We ran r²SCAN ΔSCF on r²SCAN+rVV10 geometries on an O atom (in C8H11O2Si; bonded to C and Si) of the adsorbed product of the step O-H* + SiPh(OMe)3 → O-SiPh(OMe)2* + MeOH on amorphous SiO2 with 4.1 OH per nm² (coverage 0.69 per nm²) (remark: its lab check passed, but had no case like this; one small patch, and a learned potential made the glass; the surface is metastable, as it has a lower form; the product may have lower forms) and found that its E$_{B}$(O 1s) (adsorbate-free surface E$_{vac}$ = 0, calibrated to one experimental line) is 538.15 eV, its XPS chemical shift of O 1s from the substrate component is -0.06 eV, its ΔBE_initial(O 1s) vs. substrate peak is -0.27 eV and its core-hole screening contribution to the O 1s BE shift relative to the substrate signal is 0.21 eV. When perovskite SrHfO3 with 1 Sc for Hf and 1 Nb for Hf in 8 formula units (lowest arrangement found, stress-free, space group P-1, pseudocubic axes a ≤ b ≤ c) is calculated with DFT (LDA) (remark: the same calculation in PBEsol on the r2SCAN+rVV10 structure missed its lab check), the optical dielectric constant along the a axis is 4.58, the ε^∞_bb is 4.61 and the high-frequency dielectric constant along c is 4.62. When rs-GaN with 33.3 cation% Y (unstressed, disorder represented by a single Ga$_{32}$Y$_{16}$N$_{48}$ quasirandom cell) is calculated with HSE06 on r²SCAN+rVV10 geometries (remark: this method missed its lab check), the calculated energy band gap (counting any defect levels) is 2.5 eV. We ran PBEsol + Boltzmann transport with a constant mean free path on trigonal YGaI (P$\bar{3}$m1, trigonal) (DFT-r2SCAN optimised crystal structure) (remark: the same calculation in r2SCAN missed its lab check; without dispersion, so weakly bound layers or chains may lie too far apart; so anisotropic that a polycrystal's value can lie far from the mean) and found that its ordinary R$_{H}$ at 295 K (H ∥ a, low-field limit, negative if electron-like) is 38.2 ×10⁻¹⁰ m³/C, its low-field ordinary R$_{H}$ (295 K, H ∥ c) is -44.6 ×10⁻¹⁰ m³/C and its ordinary R$_{H}$ at 295 K (low-field limit, directional average, negative if electron-like) is 10.6 ×10⁻¹⁰ m³/C. When tetrakis(dimethylamido)titanium adsorbed on a full inhibitor layer of (dimethylamino)trimethylsilane (bound by SiMe3(NMe2) + H* → SiC3H9* + C2H7N; 3.4 per nm²) on amorphous TiO2 with 4.1 OH per nm² (1.46 nm² cell, gas at 10 Pa) is calculated with transition-state theory on optB88-vdW//r²SCAN+rVV10 (remark: not checked against measurements; one patch of a glass that a learned potential made; with estimated vibrations), the log10 θ$_{eq}$ of the intact molecule at 250 °C, neglecting reactions is -7.0. We ran r²SCAN+rVV10 on Ca/V co-doped zinc-blende AlN (25% Ca and 12.5% V, as fractions of cation sites) (unstressed, disorder represented by a single Al$_{30}$Ca$_{12}$V$_{6}$N$_{48}$ quasirandom cell) and found that its Q$_{Bader}$(Al), mean is 2.48 e, its Q$_{Bader}$(V), mean is 1.96 e, its Q$_{Bader}$(Ca), mean is 1.43 e and its Q$_{Bader}$(N), mean is -2.15 e. When C14 MoBe$_{2}$ (P6$_{3}$/mmc, hexagonal) (DFT-r2SCAN optimised crystal structure) is calculated with DFT (r2SCAN), the ballistic conductance per unit area across the (0001) plane is 0.589 ×10¹⁵ S/m², the ballistic conductance per unit area across the (10$\bar{1}$0) plane is 0.433 ×10¹⁵ S/m², the ballistic conductance per unit area across the (11$\bar{2}$0) plane is 0.441 ×10¹⁵ S/m² and the ballistic conductance per unit area across the (10$\bar{1}$1) plane is 0.471 ×10¹⁵ S/m². We ran r²SCAN ΔSCF on r²SCAN+rVV10 geometries on a surface O atom (bonded to 3 Ti, and to Al of the adsorbate; 0.1 Å above the adsorbate-free surface's top heavy atom) beside intact adsorbed AlMe2Cl on TiN(111), with a full layer of O in the places of the next N, and H on one O in three (coverage 1.08 per nm²) (remark: its lab check passed, but had no case like this; an idealized termination) and found that its O 1s XPS peak position on a Fermi-referenced binding-energy scale calibrated with one measured line is 531.01 eV. We ran DD-r²SCAN on a Sn substitutional on Hf paired with a vacant O site in baddeleyite-type HfO$_{2}$ (ground-state configuration in each charge state) (remark: not checked against measurements) and found that its lowest principal value of the force dipole tensor at defect charge q = 0 (positive when it dilates the crystal) is -4.2 eV, its intermediate principal elastic dipole component, charge 0 (sign convention: positive = expansive) is -0.1 eV and its maximum eigenvalue of the elastic dipole tensor P$_{ij}$ for q = 0 (positive = expansive) is 1.9 eV. When Al(CH$_{3}$)/RhAl(110), Al/Rh-terminated surface (1.01 nm² surface supercell) is calculated with RPBE//rev-vdW-DF2 (remark: not checked against measurements; at best metastable in rev-vdW-DF2), the E$_{form}$ per adsorbate (mean, 9.9 nm⁻², reference states Al(s), CH$_{4}$(g), H$_{2}$(g)) is 0.41 eV. We ran ωB97M(2)//PBE0-D3(BJ) on the gas-phase reaction RhCl(PF3)2 → RhCl(PF3) + PF3 (remark: not checked against measurements; spin-orbit coupling is treated only roughly; a ground state's spin is unsure) and found that its molar enthalpy of reaction at 298 K is 222.3 kJ mol⁻¹. When a F substitutional on N in wurtzite GaN (P6$_{3}$mc, hexagonal) (neutral, off-site F, vacancy–interstitial-like, directionally averaged) is calculated with HSE06 (partly with r²SCAN force constants) + T-matrix and Boltzmann transport (remark: the same calculation in r2SCAN missed its lab check; rough, as it's largely extrapolated to long waves; rough, as an atom is too loosely held to be harmonic), the κ$_{ph}$ (T = 300 K, n$_{def}$ = 1 × 10²¹ cm⁻³) is 23.0 W/(m K). When the reaction N-H* + N-Hf(NEtMe)3* → (N)2Hf(NEtMe)2* + HNEtMe (later ligand exchange; following N-H* + Hf(NEtMe)4 → N-Hf(NEtMe)3* + HNEtMe; the grafted Hf is bonded to one NH and one NH2 of the surface) on β-Si$_{3}$N$_{4}$(0001) with 6.0 surface NH$_{2}$ and 6.0 surface NH species per square nanometre (surface cell area 1.50 nm²) is calculated with ωB97M-V//r²SCAN+rVV10 (remark: r2SCAN+rVV10 missed its lab check on barriers), the activation energy E$_{a}$ is 0.70 eV and the barrier for the back reaction of the adsorbed products is 0.80 eV. We ran rev-vdW-DF2 on r²SCAN+rVV10 geometries on one CH4 molecule in H-containing amorphous SiBCN (8 at.% H, simulated as Si$_{28}$B$_{24}$N$_{54}$C$_{8}$H$_{10}$) (one cell's permeation bottleneck, inside a 4 Si/3 B/7 N ring, center 1.54 Å from the nearest original glass atom position, tightest contact 1.56 Å from H to B) (remark: not checked against measurements; the glass is a bond-switching model; for the intact gas, which may also react with the glass; counted from a lower form of the glass) and found that its diffusion barrier (highest point on the lowest-barrier path through the glass, relative to the lowest-energy site) is 4.71 eV. When an As dangling bond (backed by two Ga) with added H near the interface of Al2O3 on As-terminated GaAs(001) (depth 0.7 Å in the GaAs, upper As-terminated (001) face against Al$_{2}$O$_{3}$, interface 1) is calculated with HISS (remark: one site in one model; shallow levels aren't counted; a lower structure may be missing), the equilibrium defect charge state across the full band gap of GaAs is 0.00 e. When gas-phase CBr homolysis to C and Br is calculated with ωB97M-V//ωB97X-D3(BJ) (remark: not checked against measurements), the D_0 is 3.32 eV. We ran r²SCAN + Landauer transport on the hcp Ru(0001) / 7.3 F atoms per nm² / CsCl-type NiAl(110) junction (ordered bottom → top, 13:7 lateral supercell, strained ≤1.1%, close-packed directions in parallel) (remark: this method missed its lab check on sharp joins of pure metals; an idealized interface; a lower structure may exist) and found that its areal resistance is 2.01 fΩ m², its mean electron reflection probability for incidence from the lower Ru is 78.8 %, its mean R for electrons entering the interface from the upper NiAl is 65.2 % and its G/A (Landauer) is 0.3581 ×10¹⁵ S/m². When tetragonal (P42/nmc) Hf0.5Zr0.5O2 with Y on 12.5% of the cation sites and compensating vacancies on 3.12% of the O sites (clamped to the polar phase's (111) plane at -2% biaxial strain, in its own lowest orientation, one quasi-random Hf14Zr14Y4O62 cell) is calculated with DFT (LDA) (remark: the same calculation in r2SCAN+rVV10 missed its lab check; linear only in small fields; functionals disagree widely), the mean static dielectric constant at fixed strain is 30.1, the clamped static out-of-plane κ for a fourfold axis about 55° to the film normal is 34.8, the lowest eigenvalue of the clamped static dielectric tensor is 24.8, the intermediate principal value of the clamped static dielectric tensor is 30.1 and the largest principal static ε$_{r}$ at constant strain is 35.3. When a Ga atom (bonded to 4 O; 2.45 Å from the defect) at interstitial H (charge -1; as H on metal; nearest metals In at 1.7 Å, Ga at 2.5 Å, Ga at 2.6 Å, Ga at 3.3 Å and Ga at 3.3 Å) in amorphous mixed oxide of indium, gallium and zinc in the atomic proportions 2:2:1 is calculated with LAK on r²SCAN geometries (remark: such values missed their lab check; a learned potential made the glass; the structure isn't a minimum in HSE06; usually not the lowest form at this charge), the C_Q(⁷¹Ga) is -25.2 MHz. We ran transition-state theory on optB88-vdW//r²SCAN+rVV10 on the reaction MoCl5 → MoCl4* + Cl* at a full inhibitor layer of butyltrihydroxysilane (bound by Si(nBu)(OH)3 → SiC4H11O3* + ½ H2; 5.4 per nm²) on bare W(110) (1.48 nm² cell, gas at 10 Pa) (remark: not checked against measurements; each molecule is taken to wait as the bound ion; from a constrained structure, not a true saddle; the adsorbed precursor is ionized, so this holds only at about one per cell; the inhibitors move aside, over an unknown barrier; with estimated vibrations) and found that its log10 of the rate constant from the adsorbed state in s⁻¹ at 400 °C is -32.3. When an In atom (neighbours O at 2.04, 2.11, 2.13, 2.14 and 2.44 Å; nearest metal Zn at 3.06 Å; 2.52 Å from the defect) at an O vacancy (charge +1; the missing O was bonded to 2 In and 2 Zn; nearest metals In at 2.0 Å, Zn at 2.4 Å, In at 2.5 Å, Zn at 2.7 Å and Zn at 2.8 Å) in amorphous In-Zn oxide (In:Zn = 1:3) is calculated with DFT (r2SCAN) (remark: not checked against measurements; a learned potential made the glass; it may ionize in a larger cell; this method's Ga and In couplings were 30 to 70% too small in two measured radicals; the isotropic part lacks core polarization; this form is never the stable one in HSE06), the ¹¹⁵In isotropic hyperfine coupling constant is 191 MHz, the ¹¹⁵In hyperfine coupling tensor principal component (smallest in magnitude) is 185 MHz, the second-strongest principal hyperfine coupling to the indium-115 nucleus is 186 MHz and the ¹¹⁵In A-tensor principal value (largest by absolute value) is 202 MHz. When H-adsorbed Al(100) (θ = 9.4 H/nm², initially adsorbate-free surface) (surface unit cell of 1.27 nm²) is calculated with r²SCAN+rVV10, the mean Bader charge of added H bonded to 2 Al is -0.85 e and the ⟨d(H–Al)⟩ for added H bonded to 2 Al is 1.746 Å. We ran B2GP-PLYP-D3(BJ)//ωB97X-D3(BJ) on gaseous GeH3(OMe) (name: methoxygermane) (remark: not checked against measurements) and found that its ionisation energy (vertical) is 10.25 eV and its first adiabatic ionization energy is 9.64 eV. We ran rev-vdW-DF2 on the band of the bend of GeH bonded to three Si (2 modes per cell) at the reacting site after the step H* + H* → H2(g) (with one atom from each of two neighbouring top atoms that aren't dimerised (SiH-H and GeH-H); each site atom also has an outer H) on H-covered Si(001)-2×1 (2.4 nm² cell) (remark: the product may have lower forms) and found that its intensity-weighted harmonic frequency ΣI_iω_i/ΣI_i is 541 cm⁻¹. We ran r²SCAN-D4//PBE0-D3(BJ) on the gas-phase reaction [Zn(NEt2)2]2 → 2 Zn(NEt2)2 (remark: not checked against measurements) and found that its enthalpy change of dissociation at 298 K is 129.6 kJ mol⁻¹. We ran DFT (r2SCAN) on a Zn atom (bonded to 5 O at 1.99 to 2.18 Å) in amorphous mixed oxide of indium, gallium and zinc in the atomic proportions 1:1:2 (pristine structure from quench run 3) (remark: such values missed their lab check; a learned potential made the glass) and found that its ⁶⁷Zn quadrupole coupling C_Q (eQV_zz/h) is 22.8 MHz and its EFG tensor asymmetry is 0.05. When the gas-phase dissociation TaCl5(SMe2) → TaCl5 + Me2S is calculated with r²SCAN-D4//ωB97X-D3(BJ) (remark: not checked against measurements), the D_0 is 0.91 eV. We ran scalar-relativistic r²SCAN on an isolated neutral S–La atom pair (lowest electronic state found, unrestricted calculation) and found that its spin-squared expectation value ⟨S²⟩ at 2 Å is 0.75 and its spin-squared expectation value ⟨S²⟩ at 2.2 Å is 0.75. We ran DFT (r2SCAN) on an O atom (bonded to 4 In; 3.48 Å from the defect) at an O vacancy (charge 0; the missing O was bonded to 3 In; nearest metals In at 1.8 Å, In at 2.3 Å, In at 2.3 Å, In at 3.1 Å and In at 3.6 Å) in amorphous In-Ga-Zn oxide (In:Ga:Zn = 10:1:1) (remark: not checked against measurements; a learned potential made the glass; it may ionize in a larger cell; with the core hole its sign may differ) and found that its initial-state oxygen 1s core-electron binding energy minus its mean value in the film without defects is -0.18 eV and its initial-state O 1s core-level binding energy shift relative to the same atom in the defect-free structure is -0.20 eV. When surface decomposition of Al(CH$_{3}$)$_{2}$Cl$_{2}$* to Al(CH$_{3}$)$_{2}$Cl* + Cl* on the Al termination of Al$_{3}$Ta(110) is calculated with rev-vdW-DF2 (remark: this method puts whole depositions too far uphill), the reaction energy with each species adsorbed separately is -0.22 eV. We ran DFT (r2SCAN) on tetragonal (P42/nmc) HfO2 with Ce on 6.25% of the cation sites (stress-free, one quasi-random Hf30Ce2O64 cell) (remark: the same calculation in r2SCAN+rVV10 missed its lab check) and found that its total energy difference with respect to the polar Pca2_1 polymorph is 69.7 meV per formula unit. We ran binary-encounter-Bethe (BEB) theory on Hartree-Fock orbitals with an ωB97M-V threshold on gaseous SiH2(OtBu) (name: (tert-butoxo)dihydridosilicon) (remark: not checked against measurements) and found that its maximum total electron-impact ionization cross section is 15.5 Å² and its electron ionization (EI) cross-section peak energy is 75 eV.